First-principles data

Task: estimate the TPSSh result for Cs2InBiI6 (Fm-3m, No. 225) (+3% biaxial (111) strain at constant perpendicular cell length).
Answer: theoretical energy gap 1.37 eV

Experiment gives Ta2C (P-3m1) a band gap of 0 eV (a metal, no gap).
Q: What does HSEsol give for anti-CdI2-type tantalum hemicarbide?
A: The theoretical energy gap is 0.00 eV.

Q: What does LDA+SOC give for Pt5InGe (P4/mmm) (+1.5% biaxial strain in the (001) plane)?
A: The theoretical energy gap is 0.00 eV.

Task: estimate the HSE06 hybrid DFT result for ordered Ta0.5Nb0.5N (Pmma, No. 51).
Answer: theoretical energy gap 0.00 eV

Task: estimate the DFT-LDA result for Co2ZrSi2 (I4/mmm, No. 139) (-2% uniaxial deformation along [100]).
Answer: theoretical energy gap 0.00 eV

Task: estimate the N12 result for AgIn3P2Te2 (P-4m2, No. 115) (remark: doubtful: so small a gap may close between the k-points).
Answer: theoretical energy gap 0.06 eV

Task: estimate the vdW-DF2 result for Nb4W5 (I4/mmm, No. 139) (+3.6% uniaxial deformation along [110]).
Answer: theoretical energy gap 0.00 eV

Q: What does HSE12s give for Cu4PdSn (C2, No. 5)?
A: The theoretical energy gap is 0.00 eV.

Task: estimate the HSE06 hybrid DFT result for Co2CrGaO6 (R3, No. 146) (+1.6% (0001) biaxial strain).
Answer: theoretical energy gap 2.84 eV

Task: estimate the HSE06+D3(BJ) result for Zr2TiWS8 (P-3m1).
Answer: theoretical energy gap 0.00 eV

Task: estimate the BEEF-vdW result for Zr5TaSi4 (P4/m, No. 83) (+2.4% (001) biaxial strain).
Answer: theoretical energy gap 0.00 eV

Q: What does MN12-SX give for MgCd2Te3 (Cc, No. 9) (+1% uniaxial deformation along [010])?
A: The theoretical energy gap is 2.05 eV.